Crystal  Space group  Theory  Result
NaFe3Al6Si6O21(BO3)3F  R3m  r2SCAN+U  μ_F 0.04 Bohr magnetons
Ag2MgHgCl6  R3  DFT (r2SCAN)  convex hull distance ΔE_hull 41 meV atom⁻¹; atomisation energy per atom 2.67 eV atom⁻¹; crystal density 4.67 g/cm3; E_form (SOC) -1.099 eV atom⁻¹
PdAlSi  F-43m  DFT (r2SCAN)  average Pd Bader charge -2.16 e; average Al Bader charge 2.03 e; average Si Bader charge 0.13 e
PuHICl  R3m  r2SCAN+rVV10  maximum integrated spin magnetization within an atomic sphere 4.33 Bohr magnetons
ThRe4P2  Cmmm  DFT (r2SCAN)  Vzz(Th) -21.7 ×10²¹ V/m²; quadrupole asymmetry parameter for thorium 0.28; Th quadrupolar coupling magnitude 1632 MHz; highest-frequency Th NQR line 482 MHz; Vzz(P) 5.89 ×10²¹ V/m²; quadrupole asymmetry parameter for phosphorus 0.30
Tl3AcSc2Se6  C2/m  r2SCAN+rVV10  average Bader volume per Tl atom 30.6 Å³; average Bader volume per Sc atom 11.2 Å³; average Bader volume per Ac atom 25.0 Å³; average Bader volume per Se atom 33.4 Å³
YMg6Cu6  Immm  DFT (r2SCAN)  R(450 nm) 49 %; R(550 nm) 69 %; R(633 nm) 78 %; R(650 nm) 79 %
LaMg12  I4/mmm  DFT (r2SCAN)  number of interstitial electrons per formula unit 7.93